Task: estimate the mBEEF result for NiO (space group R-3m) (-3% uniaxial strain along [1-100], other dimensions held).
Answer: net spin moment 0.0 μ_B/atom

Task: estimate the DFT (PBEsol) result for In$_{3}$Al$_{4}$P$_{4}$As$_{3}$ (space group No. 160) (at 2 GPa).
Answer: lowest q = 0 optical phonon frequency ν$_{opt}$ (minus sign if imaginary) 31.42 cm⁻¹

Q: What does evGW0@r²SCAN give for KBiSSe (space group No. 160)?
A: The computed direct gap E$_{g}$,dir is 2.554 eV.

Task: estimate the DFT (PBEsol) result for RbAgSe (space group No. 129).
Answer: bulk modulus 27 GPa

Q: What does DFT (PBEsol) give for delta-AuSn (+2% uniaxial strain along [1-100])?
A: The density of states within about 0.2 eV of the Fermi energy is 0.333 states/eV per atom, the average electron speed at the Fermi level is 11.33 10⁵ m/s, the E$_{strain}$ is 1.256 meV per atom and the axial stress under uniaxial loading (tensile positive) is 0.904 GPa.

Q: What does mBJ give for tetragonal yttrium titanium molybdenum oxide (Y2TiMoO8) (space group No. 82)?
A: The electron effective mass is 3.25 m_0.

Q: What does r²SCAN+rVV10 give for PbPtS3Te (space group P3m1) (remark: without LO-TO splitting)?
A: The highest-frequency Γ mode without LO–TO splitting is 330 cm⁻¹.

Q: What does HISS give for MgRuSn (space group Pmmm) (on the lattice of MgRuGa)?
A: The lowest q = 0 optical phonon frequency ν$_{opt}$ (minus sign if imaginary) is 129.3 cm⁻¹.